{"formula": "AlAsSe₃", "sg": "Cmc2₁, no. 36", "xc": "r²SCAN+rVV10", "net magnetization [μ_B/atom]": 0.00}
{"formula": "InScSi₂Te₆", "sg": "R3, no. 146", "xc": "r²SCAN+rVV10", "net magnetization [μ_B/atom]": 0.00}
{"formula": "Ti₈CaBa₇O₂₄", "sg": "R3m, no. 160", "xc": "r²SCAN+rVV10", "net magnetization [μ_B/atom]": 0.00}
{"formula": "LiSrAs", "sg": "Pnma", "xc": "HSE", "net magnetization [μ_B/atom]": 0.00}
{"formula": "LiBe3B2", "sg": "P6/mmm", "xc": "GGA-PBE", "net magnetization [μ_B/atom]": 0.00}
{"formula": "LuTeCl", "sg": "Cmcm, no. 63", "xc": "HSE06+D3", "net magnetization [μ_B/atom]": 0.00}
{"formula": "NaRuAs", "sg": "P4/nmm", "xc": "r²SCAN", "net magnetization [μ_B/atom]": 0.00}
{"formula": "Cu2AsPS2", "sg": "C2221", "xc": "r²SCAN", "net magnetization [μ_B/atom]": 0.00}
{"formula": "Ac2Cu2I", "sg": "P-6m2", "xc": "r²SCAN+rVV10", "net magnetization [μ_B/atom]": 0.00}
{"formula": "Bi2HgTe2Se2", "sg": "R-3m", "xc": "optB88-vdW", "net magnetization [μ_B/atom]": 0.00}
{"formula": "Hg₂AgAsO₄", "sg": "Pbam, no. 55", "xc": "r²SCAN", "net magnetization [μ_B/atom]": 0.00}
{"formula": "Tc₃MoZrSc", "sg": "R3m, no. 160", "xc": "r²SCAN", "net magnetization [μ_B/atom]": 0.00}
{"formula": "Hf₄MgSe₈", "sg": "R3̄m, no. 166", "xc": "r²SCAN", "net magnetization [μ_B/atom]": 0.00}
{"formula": "AgBeF3", "sg": "Cmc21", "xc": "r²SCAN+rVV10", "net magnetization [μ_B/atom]": 0.00}
{"formula": "MgNi2Sn", "sg": "Fm-3m", "xc": "GGA-PBE", "net magnetization [μ_B/atom]": 0.00}
{"formula": "Li₃SbBr₆", "sg": "C2/m, no. 12", "xc": "r²SCAN+rVV10", "net magnetization [μ_B/atom]": 0.00}
{"formula": "ZrICl", "sg": "P21/m", "xc": "HSE06+D3", "net magnetization [μ_B/atom]": 0.00}
{"formula": "TlSbTe2", "sg": "R-3m", "xc": "r²SCAN+rVV10", "net magnetization [μ_B/atom]": 0.00}
{"formula": "CuLuPbSe₂S", "sg": "Cmcm, no. 63", "xc": "r²SCAN", "net magnetization [μ_B/atom]": 0.00}
{"formula": "GeTe", "sg": "R-3m", "xc": "r²SCAN+rVV10", "net magnetization [μ_B/atom]": 0.00}
{"formula": "AuKTe", "sg": "Cmcm, no. 63", "xc": "r²SCAN+rVV10", "net magnetization [μ_B/atom]": 0.00}
{"formula": "InTlPt₃Se₂", "sg": "R3̄m, no. 166", "xc": "GGA-PBE", "net magnetization [μ_B/atom]": 0.00}
{"formula": "IrMo₃", "sg": "Pm3̄n, no. 223", "xc": "r²SCAN", "net magnetization [μ_B/atom]": 0.00}
{"formula": "NiBa₂Si", "sg": "Pbcm, no. 57", "xc": "r²SCAN", "remark": "the magnetic order is undecided", "net magnetization [μ_B/atom]": 0.00}
{"formula": "VTi₂B₄", "sg": "Imm2, no. 44", "xc": "r²SCAN", "net magnetization [μ_B/atom]": 0.00}
{"formula": "ZnLiKO₂", "sg": "C2/m, no. 12", "xc": "r²SCAN", "net magnetization [μ_B/atom]": 0.00}
{"formula": "Al₂Zn₂Ba", "sg": "I4/mmm, no. 139", "xc": "r²SCAN", "net magnetization [μ_B/atom]": 0.00}
{"formula": "InBaKAs₂", "sg": "Ima2, no. 46", "xc": "HSE", "net magnetization [μ_B/atom]": 0.00}
{"formula": "Zr₇O₉F₁₀", "sg": "Pbam, no. 55", "xc": "r²SCAN+rVV10", "net magnetization [μ_B/atom]": 0.00}
{"formula": "LaSbO₃", "sg": "I4mm, no. 107", "xc": "r²SCAN", "net magnetization [μ_B/atom]": 0.00}
{"formula": "GaCuSc₂", "sg": "Fm3̄m, no. 225", "xc": "r²SCAN", "net magnetization [μ_B/atom]": 0.00}
{"formula": "matlockite-type PbBrF", "xc": "HSE06+D3", "net magnetization [μ_B/atom]": 0.00}